First-principles data

formula & space group & functional & DOS within ~0.2 eV of EF [states/eV per atom] & ħω_p (directional average) [eV] & intraband plasma frequency ωp (E ∥ ab) [eV] & ħω_p,c [eV] & direction-averaged ρλ [10⁻¹⁶ Ω m²] & in-plane ρλ product [10⁻¹⁶ Ω m²] \\
\hline
CaIn₂Si₂ & P3̄m1 & r2SCAN & 0.106 & 1.866 & 1.992 & 1.584 & 81.16 & 73.67 \\